- low-density a-InGaZnO₄ (ρ = 5.53 g/cm³), Zn atom (bonded to 4 O; 3.58 Å from the defect) (the lower in coupling of 2 such) at interstitial H (charge +1; as a hydroxyl; nearest metals Ga at 2.3 Å, Zn at 2.6 Å, Zn at 2.9 Å, Zn at 3.6 Å and Zn at 3.6 Å): HSE06 on r2SCAN geometries (remark: such values missed their lab check; a learned potential made the glass; includes a lasting rearrangement of the glass) ⁶⁷Zn NQCC (C_Q) -18.0 MHz